First-principles data

CsScTe<sub>3</sub> (Cc)
functional: r2SCAN+rVV10
volumetric mass density: 4.45 g cm⁻³
cohesive energy: 3.59 eV per atom

Y3Th2Sn3 (P63/mcm)
functional: r²SCAN
volumetric mass density: 7.51 g cm⁻³
energy relative to competing phases: 41 meV/atom
cohesive energy: 4.96 eV per atom
Fermi-level density of states: 0.81 per eV per atom

triclinic copper tungstate
functional: r²SCAN
volumetric mass density: 7.74 g cm⁻³
energy relative to competing phases: 4 meV/atom
cohesive energy: 5.67 eV per atom
lab value: density = 7.5 g/cm³ (298 K)

GaSb<sub>2</sub> (R3m)
functional: r2SCAN+rVV10
volumetric mass density: 5.90 g cm⁻³
energy relative to competing phases: 77 meV/atom
cohesive energy: 2.94 eV per atom

ZnMo2O4 (C2/m)
functional: r2SCAN+U
volumetric mass density: 5.89 g cm⁻³
energy relative to competing phases: 195 meV/atom

KY3O4F2 (P-3m1)
functional: r2SCAN+rVV10
volumetric mass density: 4.59 g cm⁻³
energy relative to competing phases: 112 meV/atom
cohesive energy: 6.43 eV per atom

Sr<sub>3</sub>LaAl<sub>8</sub> (R3m)
functional: r²SCAN
volumetric mass density: 3.69 g cm⁻³
energy relative to competing phases: 14 meV/atom
cohesive energy: 3.52 eV per atom
Fermi-level density of states: 0.40 per eV per atom

Rb<sub>6</sub>Cu<sub>3</sub>MnTa<sub>2</sub>Se<sub>4</sub>S<sub>8</sub> (Fddd)
functional: r²SCAN
volumetric mass density: 4.06 g cm⁻³
energy relative to competing phases: 19 meV/atom
cohesive energy: 4.02 eV per atom